Formula  Symmetry  Functional  Remark  Result  experiment
Ba2OsOF6  Cc  DFT-HSE06  -  calculated least direct gap 2.44 eV  -
erbium manganite  P6_3cm, hexagonal  DFT-HSE06  4f levels left out  calculated least direct gap 2.64 eV  band gap = 1.6 eV (hexagonal, approximate value)
elpasolite Rb2NaCrF6  -  DFT-HSE06  -  calculated least direct gap 5.84 eV  -
C14H15NO  Pc, monoclinic  DFT-HSE06  -  calculated least direct gap 4.39 eV; calculated band gap with spin-orbit coupling 4.39 eV  -